Simulation summary

Within r²SCAN-L, Ba2PtNiSe6 (Fm-3m) is found to have a formation energy of -0.9 eV per atom.
Within rVV10, C8H5IN2O6 (P-1) is found to have a formation energy of -0.3 eV per atom.
MgZr3O (Cmcm) was studied in TM (remark: doubtful: it includes the strain energy of another functional's geometry), where its formation energy equals -1.1 eV per atom.
Within HSE06, Co5Pt6 (Immm) (remark: doubtful: it relaxed to a cell whose proportions differ from the given one's by over 8%) is found to have a formation energy of -0.4 eV per atom.
Ti2Fe (Fd-3m) was studied in PBEsol, where its formation energy equals -0.2 eV per atom.
ordered HgSe0.125Te0.875 (Pmm2) was studied in PET-OMat-S+D3(BJ) (machine-learned potential), where its formation energy equals -0.1 eV per atom.
Within r²SCAN+rVV10, Ti6Co5Ni (Immm) (remark: doubtful: it includes the strain energy of another functional's geometry) is found to have a formation energy of -0.4 eV per atom.
Within MACE-MPA-0 (machine-learned potential), Mn7S2Te5 (R3m) is found to have a formation energy of -0.2 eV per atom.
Re3Fe3Ga2 (Pmmm) was studied in r2SCAN (remark: doubtful: it includes the strain energy of another functional's geometry), where its formation energy equals 0.1 eV per atom.
Mg3CdZn2S6 (Cm) was studied in PBEsol, where its formation energy equals -1.1 eV per atom.
Within LDA, Sc2In3YN6 (P3m1) is found to have a formation energy of -1.3 eV per atom.
Ti2CrN (R3m) was studied in MACE-MPA-0 (machine-learned potential), where its formation energy equals -0.7 eV per atom.
BaIrPtS6 (P312) was studied in MACE-MPA-0 (machine-learned potential), where its formation energy equals -0.5 eV per atom.
TiMo2Ni (R-3m) was studied in vdW-DF-cx (remark: doubtful: it includes the strain energy of another functional's geometry), where its formation energy equals 0.2 eV per atom.
Within r2SCAN, Cs2ThI6 (Fm-3m) is found to have a formation energy of -1.8 eV per atom.
Within HSE06+D3(BJ), Te4As3PO2 (Cm) (remark: doubtful: it includes the strain energy of another functional's geometry) is found to have a formation energy of -0.1 eV per atom.
Within PBEsol, HgSnSe (P3m1) is found to have a formation energy of -0.2 eV per atom.
Within WC, TaPt2Al2Ge (I4/mmm) (remark: doubtful: it includes the strain energy of another functional's geometry) is found to have a formation energy of -0.5 eV per atom.
Within PET-OMat-S (machine-learned potential), La4Zr3TiBi2Sb2 (C2) is found to have a formation energy of -0.7 eV per atom.
Ca4PbBi2O2 (Pmm2) was studied in SevenNet-0+D3(BJ) (machine-learned potential), where its formation energy equals -1.6 eV per atom.
Zr4TiC2Se (P-6m2) was studied in vdW-DF3-opt2, where its formation energy equals -0.8 eV per atom.
Within HSE06, MgGaAlSe2STe (P1) is found to have a formation energy of -1.0 eV per atom.
BaScSiF (P4/nmm) was studied in SCAN+rVV10, where its formation energy equals -1.9 eV per atom.
Within r2SCAN, Nb6Au7 (R-3m) is found to have a formation energy of 0.1 eV per atom.